First-principles data

Crystal	System	Method	Remark	Core-level Zn 2p binding-energy shift (relative to its element's mean in the defect-free film) [eV]
amorphous InGaZnO4 (a-InGaZnO4)	Zn atom (with a share of the trapped electrons; neighbours O at 1.99, 2.04, 2.04 and 2.19 Å; nearest metal In at 2.67 Å; 2.19 Å from the defect) at an O vacancy holding one H (charge -1; as H on metal; the missing O was bonded to 2 In, 1 Ga and 1 Zn; nearest metals In at 2.1 Å, Ga at 2.1 Å, Zn at 2.2 Å, In at 2.3 Å and Zn at 3.3 Å)	r2SCAN ΔSCF	not checked against measurements; a learned potential made the glass; it may ionize in a larger cell; metals trap two of the electrons, and in HSE06 such forms are almost never as stable as charge +1; without the cell's charged background, about 0.2 eV higher per unit of positive charge	-0.41